4H-SiC, iridium in an interstitial position, 4H polytype, charge +2, spin 1/2, about Cs symmetry, nucleus: Ir with 6 C at 2.17 to 2.36 Å and 5 Si at 2.18 to 2.63 Å, part of the defect and with the most spin
functional: HSE06
remark: transition-metal guests' couplings missed their lab check; this charge is never the stable one; sensitive to the k-mesh; much of the isotropic part may be the PAW potential's error; the PAW potential made test molecules' isotropic parts too large; the orbital term is left out, and may be large; the isotropic part lacks core polarization; in a test radical the isotropic part was over 25% off the all-electron value
¹⁹³Ir isotropic hyperfine parameter a: -47.2 MHz

wurtzite GaN in P63mc, Ir on Ga's site, charge +1, spin 1/2, about Cs symmetry, nucleus: Ir with 4 N at 1.97 to 2.00 Å, part of the defect and with the most spin
functional: DD-PBE0 on HSE06 geometries
remark: transition-metal guests' couplings missed their lab check; much of the isotropic part may be the PAW potential's error; the PAW potential made test molecules' isotropic parts too large; the orbital term is left out, and may be large; the isotropic part lacks core polarization
¹⁹³Ir isotropic hyperfine parameter a: -66.2 MHz